Simulation summary

* triclinic Au2CuPO4 in P1, keeping the Au2CuAsO4 lattice: HSE computed minimum direct energy gap 1.749 eV
* orthorhombic ordered Hf0.5Ti0.5GeO4 in Imm2, +0.75% (001) biaxial strain: HSE computed minimum direct energy gap 3.450 eV, energy difference ΔE with respect to the unstrained lattice 1.319 meV atom⁻¹, mean in-plane stress σ∥ (positive = tensile) 2.779 GPa
* In3GaAl2As6 in Cm, +2.4% biaxial strain in the (001) plane, other dimensions held: r2SCANh computed minimum direct energy gap 0.953 eV, median energy of optical transitions 4.325 eV
* monoclinic LiCu7O4 in C2/m: AM05 computed minimum direct energy gap 0.875 eV
* 2H-WS2 in P63/mmc, under +1.2% shear between [1-100] and [0001]: HSE06+D3 computed minimum direct energy gap 2.358 eV, energy difference ΔE with respect to the unstrained lattice 0.089 meV atom⁻¹, shear stress τ 0.138 GPa [measured: unstrained WS2 (P63/mmc): smallest direct gap 1.98 eV (300 K, A exciton transition energy, exciton binding not added)]
* orthorhombic ScSF in Pmmn: DSH computed minimum direct energy gap 4.376 eV
* tetragonal ordered Cs0.5Na0.5Br in P4/nmm, -0.75% (001) biaxial strain: N12-SX computed minimum direct energy gap 5.173 eV
* InAlO3 in R3c, -3% biaxial strain in the (10-10) plane, other dimensions held: HSEsol computed minimum direct energy gap 4.248 eV
* Ca4Bi4O8IBr3 in Cm: HSE computed minimum direct energy gap 4.426 eV
* monoclinic Mg3P2 in C2/m, -0.8% (001) biaxial strain: DD-PBE0 computed minimum direct energy gap 2.419 eV [measured: unstrained Mg3P2 (Ia-3): band gap 1.6 eV (approximate value)]
* triclinic C4H8N2O2Te in P-1: evGW@r2SCAN computed minimum direct energy gap 5.500 eV
* BaSnF6 in Fm-3m, +1.6% biaxial strain in the (111) plane: evGW@r2SCAN computed minimum direct energy gap 11.85 eV